Simulation summary

DFT-r2SCAN predicts that a freestanding 0.72 nm (0001) film of TaN (P-6m2, no. 187) (5 atomic planes, Ta termination on each side, ordered N adsorption on the top surface at 6.7 atoms nm⁻²) has a DOS(EF) normalised by the number of atoms in the conductor of 0.482 states/(eV atom).

r2SCAN+rVV10 predicts that (Zn, Si) co-doped layered hexagonal GaN with 8.33% Zn and 8.33% Si on the cation sites, layers held flat (fully relaxed Ga40Zn4Si4N48 supercell, one special quasi-random structure) (remark: not checked against measurements) has an a-axis lattice parameter of 3.291 angstrom and a cell length c of 4.651 angstrom.

PBE0-D3(BJ)//ωB97X-D3(BJ) gives the gas-phase dissociative electron attachment e⁻ + Ti(NHMe)(OMe)3 → Ti(NHMe)(OMe)2 + OCH3⁻ (remark: not checked against measurements) an Eth (thermochemical, 0 K) of 2.52 eV.

DD-r2SCAN gives the Zn_Ga–V_O pair in InGaZnO4 (P2/m, no. 10) (ordered cation arrangement, most stable geometry at each charge q) (remark: not checked against measurements) a P_min (q = +1, EF at VBM), lowest principal value of the elastic dipole tensor Pij (P > 0 for expansion) of 3.5 eV, an elastic dipole tensor, middle principal component, q = +1, EF at VBM, positive if the defect expands the lattice of 4.6 eV and a P_max(q = +1, EF = E_VBM), largest eigenvalue of the elastic dipole tensor (positive = expansion) of 8.3 eV.

DFT-r2SCAN gives a Ga atom (neighbours O at 1.83, 1.83, 1.84, 1.96 and 2.25 Å; nearest metal In at 2.95 Å; 3.95 Å from the defect) at interstitial H (charge 0; as H on metal; nearest metals In at 1.9 Å, Ga at 2.3 Å, In at 2.5 Å, Ga at 2.9 Å and In at 3.1 Å) in amorphous In-Ga-O with In:Ga = 1:1 (remark: a learned potential made the glass; the structure isn't a minimum in HSE06; this method's Ga and In couplings were 30 to 70% too small in two measured radicals; the isotropic part lacks core polarization; this form is never the stable one in HSE06) an isotropic average Tr(A)/3 of the ⁶⁹Ga hyperfine tensor of -29.5 MHz, a principal value of A(⁶⁹Ga) with the smallest magnitude of -24.3 MHz, an intermediate-magnitude ⁶⁹Ga A-tensor principal component of -31.5 MHz and a principal ⁶⁹Ga hyperfine coupling constant of largest magnitude of -32.6 MHz.

LAK ΔSCF on r2SCAN geometries predicts that a Ga atom (with a share of the trapped electrons; neighbours O at 1.91, 1.94, 2.10 and 2.25 Å; nearest metal Ga at 2.96 Å; 1.5 Å from the defect) at an O vacancy (charge 0; the missing O was bonded to 3 Ga; nearest metals Ga at 1.5 Å, Ga at 1.7 Å, Ga at 2.3 Å, Ga at 3.1 Å and Zn at 3.1 Å) in a-In–Ga–Zn–O with cation ratio In:Ga:Zn = 1:4:1 (remark: not checked against measurements; a learned potential made the glass) has a Ga 2p core-level shift (CLS) from the mean Ga binding energy in the pristine film of -0.42 eV.

DFT-r2SCAN predicts that a Ga atom (bonded to 4 O at 1.84 to 1.93 Å) in amorphous In-Ga oxide (In:Ga = 3:1) (defect-free, quenched sample 4) (remark: such values missed their lab check; a learned potential made the glass; the sign means little, as η is near 1) has a C_Q(⁷¹Ga) of -13.4 MHz and a quadrupole asymmetry parameter η of 0.98.

RPA@PBEsol//r2SCAN+rVV10 gives HF on Cl-functionalized α-cristobalite SiO2(101) (4.9 Cl per nm²) (molecular adsorption, coverage 0.61 nm⁻²) (remark: not checked against measurements) a binding energy to the surface (negative if bound) of -0.14 eV.

harmonic transition-state theory on rev-vdW-DF2 predicts that the H2O* + Cl* → HCl* + OH* step on the (111) surface of Cu (remark: this method missed its lab check on barriers) has a log10 of the forward rate constant in s⁻¹ at 200 °C, per site at unit coverages of 1.5, a log10 of the forward rate constant in s⁻¹ at 300 °C, per site at unit coverages of 3.5, a log10 of the forward rate constant in s⁻¹ at 400 °C, per site at unit coverages of 4.8 and a base-10 logarithm of the per-site reverse rate constant in s⁻¹ at 300 °C and unit coverages of 12.3.

optB86b-vdW gives a bilayer of PtSSe (S-Pt-Se from the bottom) on H-MoTe2 midway between AbA BcA and AbA CaB stacking (stacking listed bottom to top, anions in uppercase, layers strained to a common in-plane lattice constant) (remark: not checked against measurements; sensitive to the choice of valence shells) a ΔE relative to AbA BcA stacking of 39.55 meV per unit cell and a vdW gap d_vdW (atomic plane to atomic plane) of 3.184 angstrom.

DD-RSH-CAM predicts that the point defect P_O in LiNbO3-type LiTaO3 (remark: this method missed its lab check) has a (3+/-) CTL above the VBM of 4.85 eV and a (3+/-) CTL below the CBM of 1.78 eV.

r2SCAN + T-matrix and Boltzmann transport predicts that interstitial B in 4H-SiC (P63mc) (4H polytype, charge +1, no free-carrier scattering, 1e20 defects/cm³) (remark: this method missed its lab check on dopants that give free carriers; the defect's scattering is probably a little low) has an average phonon-defect scattering rate at 2 THz due to force-constant changes only of 0.053 ns⁻¹, an average phonon-defect scattering rate at 3 THz due to force-constant changes only of 0.35 ns⁻¹, an average phonon-defect scattering rate at 4 THz due to force-constant changes only of 1.6 ns⁻¹, an average phonon-defect scattering rate at 6 THz due to force-constant changes only of 49 ns⁻¹, an average phonon-defect scattering rate at 8 THz due to force-constant changes only of 96 ns⁻¹ and an average phonon-defect scattering rate at 12 THz due to force-constant changes only of 84 ns⁻¹.